{"compound": "layered perovskite distrontium ruthenate", "space_group": "I4/mmm", "system": "Y substituting for Ru (Y_Ru), 1 of 5 replaced", "method": "r²SCAN", "substitution energy [eV]": -5.42}
{"compound": "SrMg6Al2", "space_group": "P4/mmm", "system": "neutral N interstitial, 72-atom cell", "method": "HSE06", "density of states within about 0.4 eV of the Fermi level [states/eV per atom]": 0.381}
{"compound": "Sr2Y2O5", "space_group": "C2/m", "method": "MACE-MPA-0 (machine-learned potential)", "formation energy [eV/atom]": -3.29}
{"compound": "KAg2", "space_group": "P63/mmc", "system": "Rb substituting for K, 1 in 12", "method": "WC", "density of states within about 0.4 eV of the Fermi level [states/eV per atom]": 0.300}
{"compound": "L10 CoPt", "space_group": "P4/mmm", "system": "As substituting for Co, 1 in 16", "method": "PBEsol", "substitution energy [eV]": 0.16}
{"compound": "Zr2WGe2", "space_group": "P4/mbm", "system": "(100)-oriented surface, thickness t = 10.2 Å", "method": "HSE06", "theoretical band gap [eV]": 0.00}
{"compound": "K2NaP", "space_group": "Cmcm", "method": "r²SCAN", "volume [Å³/atom]": 30.3}
{"compound": "Nb2CoSi2", "space_group": "Immm", "method": "PBEsol", "remark": "doubtful: it relaxed to a cell whose proportions differ from the given one's by over 8%", "bulk modulus [GPa]": 222}
{"compound": "Hf5Ti3C8", "space_group": "C2/m", "method": "PBEsol", "density of states within about 0.4 eV of the Fermi level [states/eV per atom]": 0.254}
{"compound": "Mn2Al", "space_group": "I4/mmm", "system": "(110)-oriented surface, thickness t = 9.7 Å", "method": "rMS-RPBEl", "density of states within about 0.2 eV of the Fermi level [states/eV per atom]": 0.827}
{"compound": "CdNiF4", "space_group": "Cmmm", "method": "PBEsol", "volume [Å³/atom]": 13.0}
{"compound": "La4Pt", "space_group": "I4/m", "system": "Zn substituting for Pt (Zn_Pt), 1 of 5 replaced", "method": "PBEsol", "substitution energy [eV]": 1.43}
{"compound": "Rb2Hg2SnI4", "space_group": "I4/mmm", "system": "(101)-oriented surface, thickness t = 6.3 Å", "method": "r²SCAN", "electron affinity [eV]": 3.45}
{"compound": "Y4CSn2", "space_group": "I4/mmm", "system": "(100)-oriented surface, thickness t = 7.1 Å", "method": "HSE06", "work function [eV]": 3.26}
{"compound": "L12 Ni3Sn", "space_group": "Pm-3m", "system": "Hf substituting for Sn (Hf_Sn), 1 of 8 replaced", "method": "r²SCAN", "lattice constant a [Å]": 3.688, "mean distance from the doped site to its 12 nearest neighbours [Å]": 2.606, "change in volume per atom [%]": 0.010}
{"compound": "MnRh2Ga", "space_group": "Fm-3m", "system": "(110)-oriented surface, thickness t = 8.4 Å", "method": "r2SCAN+rVV10", "work function [eV]": 4.69}
{"compound": "MnPt7", "space_group": "I4/mmm", "system": "Fe substituting for Mn (Fe_Mn), 1 of 4 replaced", "method": "r²SCAN", "remark": "doubtful", "net spin moment of the cell [μB]": 0.046, "spin polarisation near the Fermi level [%]": -5.90}
{"compound": "Ca3PdCu", "system": "(010) film, about 8 Å thick (on the ordered crystal's own axes), with La for the outermost Ca", "method": "PBEsol", "mean distance to the nearest neighbour [Å]": 2.764, "height between the outermost atoms [Å]": 7.066, "distance from a replaced site to the nearest atom of the rest of the film [Å]": 2.702}
{"compound": "Ru2Al3Ga", "space_group": "C2", "method": "HSE06", "formation energy [eV/atom]": -0.81}
{"compound": "BeAg2SiTeSe3", "space_group": "P1", "method": "HSE06", "volume [Å³/atom]": 23.7}
{"compound": "NaSrLaBr6", "space_group": "P3", "system": "neutral Br vacancy (next to 8 Br, 1 La, 1 Na and 2 Sr), 27-atom cell", "method": "HSE06", "theoretical widest gap near the Fermi level [eV]": 4.244, "net spin moment of the cell [μB]": 1, "largest spin moment on one atom [μB]": 0.340}
{"compound": "LaCu2Zn4", "space_group": "I4/mmm", "system": "(101)-oriented surface, thickness t = 4.0 Å", "method": "r²SCAN", "surface energy [J/m2]": 1.34}
{"compound": "Ti5Co7", "space_group": "P-3m1", "system": "(10-10)-oriented surface, thickness t = 8.2 Å", "method": "PBEsol", "theoretical band gap [eV]": 0.00}
{"compound": "Mg7In2Ga2", "space_group": "C2/m", "system": "Pb substituting for In (Pb_In), 1 of 6 replaced", "method": "HSE06", "remark": "doubtful: it includes the strain energy of another functional's geometry", "substitution energy [eV]": 0.15}
{"compound": "Ta2MoAlN2", "space_group": "P4/nmm", "system": "neutral vacant N site (Vac_N) (next to 1 Al and 5 Ta), simulation box of 48 atoms", "method": "r2SCAN+D3(BJ)", "density of states within about 0.4 eV of the Fermi level [states/eV per atom]": 0.320}
{"compound": "VAu8", "space_group": "I4/mmm", "system": "(110)-oriented surface, thickness t = 18.5 Å", "method": "r²SCAN", "remark": "not the ground state", "magnetic moment [μB/atom]": 0.34}
{"compound": "Ca3Pt2Rh2Ge4", "space_group": "C2/m", "system": "Sn substituting for Ge (Sn_Ge) (3-fold site), 1 of 12 replaced", "method": "HSE06", "density of states within about 0.4 eV of the Fermi level [states/eV per atom]": 0.311}
{"compound": "SbS2", "system": "free-standing 2D crystal", "method": "HSE03", "remark": "doubtful: the cell's symmetry or starting geometry may have kept it from a lower structure", "theoretical widest gap near the Fermi level [eV]": 1.969, "theoretical gap between filled and empty levels [eV]": 1.969}
{"compound": "Mg5ZnGa2", "space_group": "P6_3/mmc", "system": "Li substituting for Mg (Li_Mg) (4-fold site), 1 of 30 replaced", "method": "r²SCAN", "remark": "doubtful", "substitution energy [eV]": -0.26}
{"compound": "P4N6O", "space_group": "Pnnm", "system": "(010)-oriented surface, thickness t = 3.4 Å", "method": "r2SCAN+D3(BJ)-ATM", "theoretical band gap [eV]": 1.21}
{"compound": "Ta3CSe3", "system": "free-standing 2D crystal", "method": "r²SCAN", "work function [eV]": 4.76}
{"compound": "U2N3", "space_group": "P-3m1", "system": "Zr substituting for U, 1 in 12", "method": "PBEsol", "density of states within about 0.4 eV of the Fermi level [states/eV per atom]": 1.207, "spin polarisation near the Fermi level [%]": 57.95, "net spin moment of the cell [μB]": 15.92, "largest spin moment on one atom [μB]": 1.105}